{"compound": "triclinic AlCr8O48Te8Y7", "space_group": "P-1, No. 2", "system": "(01-1-2) slab", "method": "r2SCAN+U", "remark": "may be polar", "surface formation energy [J m⁻²]": 1.24}